{"compound": "ZnRhSr2", "space_group": "R3m", "method": "r²SCAN", "E_form [eV atom⁻¹]": -0.4}
{"compound": "Pb4CaS5", "space_group": "I4/m", "method": "PET-OMat-S (machine-learned potential)", "E_form [eV atom⁻¹]": -0.9}
{"compound": "Ge2Si", "space_group": "P3m1", "method": "r²SCAN", "E_form [eV atom⁻¹]": 0.0}
{"compound": "MnLa2O4", "space_group": "I4/mmm", "method": "vdW-DF2", "remark": "not the ground state", "E_form [eV atom⁻¹]": -3.2}
{"compound": "ordered Hf0.5Zr0.5Mg5", "space_group": "C2/m", "method": "SCAN+rVV10", "E_form [eV atom⁻¹]": 0.1}
{"compound": "GaInTe3", "space_group": "P21/m", "method": "HSE06+D3(BJ)", "E_form [eV atom⁻¹]": -0.3}
{"compound": "Al2Mo5TiC4", "space_group": "P3m1", "method": "mBEEF", "remark": "doubtful: it includes the strain energy of another functional's geometry", "E_form [eV atom⁻¹]": -0.1}
{"compound": "Sn2AgAu2", "space_group": "P-3m1", "method": "r²SCAN", "E_form [eV atom⁻¹]": -0.1}
{"compound": "ordered In0.75Al0.25P0.625As0.375", "space_group": "Cm", "method": "GGA-PBEsol", "E_form [eV atom⁻¹]": -0.3}
{"compound": "CoNiZr4", "space_group": "I422", "method": "r²SCAN", "E_form [eV atom⁻¹]": -0.2}
{"compound": "InPd4Lu", "space_group": "F-43m", "method": "LDA", "E_form [eV atom⁻¹]": -0.6}
{"compound": "CdHgS2", "space_group": "Cm", "method": "GGA-PBEsol", "E_form [eV atom⁻¹]": -0.4}
{"compound": "ordered BaZn0.5Cd1.5Ge2", "space_group": "C222", "method": "GGA-PBEsol", "E_form [eV atom⁻¹]": -0.4}
{"compound": "Mg2PdPtH8", "space_group": "C2/m", "method": "r²SCAN", "E_form [eV atom⁻¹]": -0.2}
{"compound": "VTiHf2N", "space_group": "P4/mmm", "method": "HSE", "E_form [eV atom⁻¹]": -0.7}
{"compound": "CdHgZn2S4", "space_group": "R3m", "method": "SevenNet-0 (machine-learned potential)", "E_form [eV atom⁻¹]": -0.6}